{"compound": "K4I2BrCl", "space_group": "I4/mmm", "method": "PBEsol", "formation energy [eV/atom]": -1.70}
{"compound": "β-InSe", "space_group": "P6_3/mmc", "system": "free-standing 2D crystal, 1-layer-thick film", "method": "PBE+D3(BJ)", "formation energy [eV/atom]": -0.41}
{"compound": "monoclinic Ta2MoC3", "space_group": "C2/m", "method": "r2SCAN", "formation energy [eV/atom]": -0.45}
{"compound": "monoclinic HfRu2IrO8", "space_group": "P2/m", "method": "rev-vdW-DF2", "remark": "doubtful: it includes the strain energy of another functional's geometry", "formation energy [eV/atom]": -1.72}
{"compound": "orthorhombic Ti3CN2", "space_group": "Immm", "method": "PBEsol", "formation energy [eV/atom]": -1.64}
{"compound": "Mg10AlIn3", "space_group": "Cm", "method": "PET-MAD-S 1.6 (machine-learned potential)", "formation energy [eV/atom]": -0.10}
{"compound": "triclinic ordered Mg0.75Zn0.25SiN2", "space_group": "P1", "method": "optB88-vdW", "remark": "doubtful: it includes the strain energy of another functional's geometry", "formation energy [eV/atom]": -1.26}
{"compound": "triclinic ordered ZnS0.6Te0.3Se0.1", "space_group": "P1", "method": "PBE", "remark": "doubtful: it includes the strain energy of another functional's geometry", "formation energy [eV/atom]": -0.65}